Compound	Symmetry	Theory	Remark	Energy of mixing from CoPd2Al3 and RuPd2Al3 in the P4/mmm structure [meV/atom]
Al6Pd4RuCo	I4/mmm, No. 139	DFT-LDA	doubtful: the cell and its end members may not have kept one structure	5.113